r2SCAN+rVV10 gives the interface between Ag(111) and In2O3(0001) (corundum structure) an interface spacing of 2.10 Å.
r2SCAN+rVV10 predicts that the interface between CuPd(110) and Y2SiO5(001) (X2 oxyorthosilicate type) has an interface spacing of 2.15 Å.
r2SCAN+rVV10 predicts that the interface between Pd(001) and LaPO4(010) (monazite type) has an interface spacing of 1.81 Å.
r2SCAN+rVV10 gives the interface between Ba(110) and SrO(001) (rock salt type) an interface spacing of 2.78 Å.
r2SCAN+rVV10 predicts that Cr(110) on Zr-ended CaZrO3(010) (orthorhombic perovskite structure) has an interface spacing of 1.46 Å.
r2SCAN+rVV10 gives Ru(0001) on SrF2(110) (fluorite structure) an interface spacing of 2.28 Å.
r2SCAN+rVV10 gives the interface between K(110) and PbWO4(101) (scheelite type) an interface spacing of 1.65 Å.
r2SCAN+rVV10 gives the interface between Cu(111) and Ta3N5(011) (pseudobrookite type) an interface spacing of 1.27 Å.
r2SCAN+rVV10 gives the interface between AgMg(110) and LaAlO3(10−14) (rhombohedral perovskite type) an interface spacing of 1.76 Å.
r2SCAN+rVV10 gives the interface between Pd(111) and Zr-terminated ZrB2(0001) (aluminium diboride type) an interface spacing of 2.29 Å.
r2SCAN+rVV10 predicts that the interface between Au(111) and CaTiO3(001) (orthorhombic perovskite type) has an interface spacing of 2.29 Å.
r2SCAN+rVV10 gives the interface between Sr(111) and TaN-terminated Ta2N(−12−11) (ε-Fe2N type) an interface spacing of 2.78 Å.